Calculated properties

formula	system	functional	remark	result
O2* → 2 O* on Rh(211) with 1.7 nm⁻² of preadsorbed hexafluoroacetylacetonate	1.78 nm² cell, hfac: hexafluoroacetylacetonate	RPBE//rev-vdW-DF2	the layer has a lower arrangement that the search missed; the search may have missed a lower arrangement of the layer	activation barrier from the adsorbed reactant 0.22 eV; reverse activation barrier from the separately adsorbed products 2.90 eV
the reaction SiH4* → SiH3* + H* on Si-terminated MnP-type RhSi(011) (axes b < a < c) precovered with 4.4 CH2CHCH2 per nm²	1.58 nm² cell	rev-vdW-DF2	this method missed its lab check on clean surfaces' barriers; the saddle has no imaginary mode on a rigid slab; the saddle is mainly another motion than the bond's breaking	activation barrier from the adsorbed reactant 0.77 eV; reverse activation barrier from the separately adsorbed products 1.71 eV; energy of the transition state relative to the gas-phase reactant 0.53 eV
Mo(CH2CHCH2)4* → Mo(CH2CHCH2)3(CH2CHCH)* + H* on Mo(110) precovered with 9.1 NH/nm²	1.75 nm² cell	optB88-vdW//rev-vdW-DF2	the same calculation in rev-vdW-DF2 missed its lab check on clean surfaces' barriers; the layer rearranges into a higher form than its reference, and a lower one may exist; the layer has a lower arrangement that the search missed; a lower path may have been missed	activation barrier from the adsorbed reactant 1.00 eV
SiH3SiH2SiH2_ads → SiH3SiH2_ads + SiH2_ads on ScSi(010) (Sc/Si-term., c < a < b)	-	RPBE//rev-vdW-DF2	an adsorbate has partly split	activation barrier from the adsorbed reactant 0.65 eV
SiClCH2CHCH2(ads) → CH2CHCH2(ads) + SiCl(ads) on NiSi(010) (Ni–Si termination, axis order b < a < c)	-	r2SCAN+rVV10//rev-vdW-DF2	the same calculation in rev-vdW-DF2 missed its lab check	activation barrier from the adsorbed reactant 1.06 eV
the reaction HfH(NH)Cl* → HfH(NH)* + Cl* on Hf/N-terminated HfN(100)	-	RPBE//rev-vdW-DF2	-	activation barrier from the adsorbed reactant 0.98 eV
reaction Ru(CH3)Cp(CO)2* → Ru(CH2)Cp(CO)2* + H* on Ru(0001) precovered with 10.1 H per nm²	1.59 nm² cell	rev-vdW-DF2	this method missed its lab check on clean surfaces' barriers; the search may have missed a lower arrangement of the layer	activation barrier from the adsorbed reactant 0.51 eV; energy of the transition state relative to the gas-phase reactant -2.00 eV; energy of the transition state less that on the clean surface, both relative to the gas 0.52 eV
reaction SiH2Cl2* → SiHCl2* + H* on Si-terminated NbSi2(10-12) precovered with 7.8 CH3O per nm²	1.53 nm² cell	rev-vdW-DF2	this method missed its lab check on clean surfaces' barriers; the surface itself rearranges; an adsorbed state may be short-lived; it may split as it lands; the saddle has no imaginary mode on a rigid slab; the layer rearranges into a higher form than its reference, and a lower one may exist	activation barrier from the adsorbed reactant 1.39 eV